crystal, space group, method, resistivity times mean free path along worst axis [×10⁻¹⁶ Ω m²]
Zr2CoRh, P21/m, r2SCAN meta-GGA, 32.9